compound, symmetry, system, functional, remark, result
4H-SiC, -, W in an interstitial position, HSE, -, (+3/+4) CTL above the VBM 0.15 eV; (+3/+4) CTL below the CBM 2.99 eV; (+2/+3) CTL above the VBM 0.59 eV; (+2/+3) CTL below the CBM 2.56 eV; (+1/+2) CTL above the VBM 1.21 eV; (+1/+2) CTL below the CBM 1.93 eV
Hf3Ni4Bi4, I-42m, "O substitutional on Bi, 4c site (0, 0.5, 0)", r2SCAN with HSE06 band edges, further charges may be stable, (−1/0) CTL above the VBM 0.39 eV; (−1/0) CTL below the CBM 0.17 eV
AgIn(SO4)2, C2/m, interstitial H, DD-RSH-CAM, -, (−1/+1) CTL above the VBM 5.20 eV; (−1/+1) CTL below the CBM 1.88 eV
LiCa7Ge3H3, Pnma, "vacancy on the H sublattice, 4c site (0.25, 0.25, 0.04)", HSE, -, (0/+1) CTL above the VBM 0.54 eV; (0/+1) CTL below the CBM 0.70 eV; (−1/0) CTL above the VBM 1.16 eV; (−1/0) CTL below the CBM 0.08 eV
RbNaS, P4/nmm, Ba substitutional on Rb, r2SCAN+rVV10 with HSE06 band edges, further charges may be stable, (0/+1) CTL above the VBM 3.39 eV; (0/+1) CTL below the CBM 0.08 eV
kermesite (Sb2OS2), -, "vanadium substitutional on Sb, Wyckoff site 2i, x = 0.04, y = 0.67, z = 0.13", HSE, further charges may be stable, (0/+2) CTL above the VBM 0.86 eV; (0/+2) CTL below the CBM 1.10 eV
Al2SiO5, Pnnm, H in an interstitial position, r2SCAN with HSE06 band edges, -, (−1/+1) CTL above the VBM 4.47 eV; (−1/+1) CTL below the CBM 2.36 eV
NaYRuH6, F-43m, Na self-interstitial, r2SCAN with HSE06 band edges, -, (0/+1) CTL above the VBM 3.88 eV; (0/+1) CTL below the CBM 0.06 eV
Zn2Si2As3P, C2, Al on Si's site, HSE, -, (−1/0) CTL above the VBM 0.03 eV; (−1/0) CTL below the CBM 1.76 eV
AgSnO(AsO4), C2/c, "F substitutional on O, 4e site (0, 0.08, 0.25)", HSE, -, (0/+1) CTL above the VBM 2.25 eV; (0/+1) CTL below the CBM 0.04 eV
2H-WSe2, -, Nb substitutional on W, r2SCAN+rVV10 with HSE06 band edges, -, (−1/0) CTL above the VBM 0.09 eV; (−1/0) CTL below the CBM 1.41 eV
WO(P2O7), C2/m, Mo substitutional on W, r2SCAN+rVV10 with HSE06 band edges, "Its formation energy is below zero at every Fermi level, so either the crystal takes up this defect in bulk, or a competing phase that would limit it isn't listed", (−1/0) CTL above the VBM 3.04 eV; (−1/0) CTL below the CBM 0.56 eV
Cu3Ga3SiSe8, P-4, Al substitutional on Si, r2SCAN with HSE06 band edges, -, (−1/0) CTL above the VBM 0.09 eV; (−1/0) CTL below the CBM 1.90 eV
Cu2AlBSe4, I-4, "vanadium substitutional on Cu, 2a site at (0, 0, 0)", r2SCAN with HSE06 band edges, -, (−2/−1) CTL above the VBM 2.33 eV; (−2/−1) CTL below the CBM 0.30 eV
Sr2(CN2)Cl2, C2/m, interstitial Cl, r2SCAN with HSE06 band edges, further charges may be stable, (−1/0) CTL above the VBM 1.14 eV; (−1/0) CTL below the CBM 4.32 eV
MgZn2O3, Imm2, "vacancy on the O sublattice, Wyckoff 4d, x = 0, y = 0.17, z = 0.75", r2SCAN with HSE06 band edges, further charges may be stable, (0/+2) CTL above the VBM 1.71 eV; (0/+2) CTL below the CBM 1.49 eV
C16H16O5S, P-1, "F substitutional on O, Wyckoff site 2i, x = 0.1, y = 0.23, z = 0.45", r2SCAN+rVV10 with HSE06 band edges, further charges may be stable, (0/+1) CTL above the VBM 1.11 eV; (0/+1) CTL below the CBM 2.70 eV
orthorhombic SrSnO3, Pnma, "O vacancy, site 4c at 0.49 0.25 0.57", DD-RSH-CAM, further charges may be stable, (+1/+2) CTL above the VBM 3.56 eV; (+1/+2) CTL below the CBM 1.29 eV; (0/+1) CTL above the VBM 3.73 eV; (0/+1) CTL below the CBM 1.12 eV
InGaZnO4, P2/m, "N substitutional on O next to a Sn substitutional on In, ordered alloy", PBE0, -, (0/+1) CTL above the VBM 1.32 eV
tellurite (TeO2), -, Sn substitutional on Te, DD-RSH-CAM, further charges may be stable, (−1/0) CTL above the VBM 2.91 eV; (−1/0) CTL below the CBM 1.13 eV; (−2/−1) CTL above the VBM 3.06 eV; (−2/−1) CTL below the CBM 0.98 eV
Y3CuSiS7, P6_3, "N substitutional on S, 6c site (0.11, 0.58, 0.74)", DD-RSH-CAM, -, (0/+1) CTL above the VBM 0.82 eV; (0/+1) CTL below the CBM 2.30 eV; (−1/0) CTL above the VBM 0.93 eV; (−1/0) CTL below the CBM 2.19 eV
β-Si3N4, -, Al substitutional on Si next to an Al substitutional on Si, r²SCAN, -, (−2/−1) CTL above the VBM 1.08 eV
Ba3Te2O9, P6_3/mmc, "C substitutional on O, Wyck. 6h, x/a = 0.86, y/b = 0.71, z/c = 0.25", DD-RSH-CAM, -, (+2/+4) CTL above the VBM 3.02 eV; (+2/+4) CTL below the CBM 3.29 eV
ordered Mg0.125Cd0.875Te, F-43m, vacancy on the Mg sublattice, r2SCAN+rVV10 with HSE06 band edges, further charges may be stable, (−2/−1) CTL above the VBM 0.70 eV; (−2/−1) CTL below the CBM 1.06 eV